{"compound": "intermetallic TiV", "space_group": "Pm-3m, #221", "method": "DFT (r2SCAN)", "energy of formation [eV/atom]": -0.1}
{"compound": "intermetallic ZrWRe", "space_group": "Imma, #74", "method": "DFT (r2SCAN)", "energy of formation [eV/atom]": -0.3}
{"compound": "Zn2Cr7Se3S6", "space_group": "P-31m", "method": "DFT (r2SCAN)", "energy of formation [eV/atom]": -0.8}
{"compound": "DyCo2Si2 (dysprosium cobalt silicide)", "space_group": "I4/mmm, #139", "method": "DFT (r2SCAN)", "energy of formation [eV/atom]": -0.8}